DFT results

a (100)-oriented pyrite-type rhodium ditelluride surface (slab: large) was studied in RPBE, where its OH adsorption energy (RPBE) equals 0.83 eV, its OOH adsorption energy (RPBE) equals 3.98 eV and its RPBE adsorption energy difference (OH minus OOH) equals -3.14 eV. Within RPBE, a (101)-oriented ScNi2Pt9CuZn3 surface [Pmmm, No. 47] (slab: large) is found to have an OH adsorption energy (RPBE) of -0.45 eV. Within RPBE, the (110) surface of PdAgAu [Imm2] is found to have an OH adsorption energy (RPBE) of 1.15 eV. a (001)-oriented rutile chromium dioxide surface [P42/mnm, No. 136] was studied in RPBE, where its OH adsorption energy (RPBE) equals 0.83 eV. a (001)-oriented Cs5BaPd9Se12 surface [Cmme, No. 67] was studied in RPBE (remark: relaxed again to a c axis 10% longer than its try's), where its OH adsorption energy (RPBE) equals 1.72 eV. a (01-12)-oriented LaTh2SbTe2 surface [P-3m1, No. 164] was studied in RPBE, where its OH adsorption energy (RPBE) equals -1.72 eV. The (001) surface of K5BaPd9Se12 [Fmm2] (slab: large) was studied in RPBE (remark: relaxed again to a volume 12% larger than its try's), where its OH adsorption energy (RPBE) equals 1.32 eV. a (11-22)-oriented ScHf2Ti6N9 surface [P-31m, No. 162] (slab: large) was studied in RPBE, where its OH adsorption energy (RPBE) equals -1.52 eV. Within RPBE, a (0001)-oriented Zr2Cd3 surface [R-3m, No. 166] (slab: large) (remark: relaxed again to a volume 10% larger than its try's) is found to have an OH adsorption energy (RPBE) of -0.01 eV. Within RPBE, a (11-2)-oriented Y2C2Te surface [C2/m, No. 12] is found to have an OH adsorption energy (RPBE) of -1.34 eV, a H2O adsorption energy (RPBE) of -0.65 eV and a RPBE adsorption energy difference (OH minus H2O) of -0.69 eV. Pd5Se2 [C2/c, No. 15] was studied in RPBE (remark: +0.80 eV on another face), where its OH adsorption energy (RPBE) equals 1.31 eV. Within RPBE, a (10-14)-oriented Ti2ON surface [R-3m, No. 166] is found to have an OH adsorption energy (RPBE) of -1.29 eV.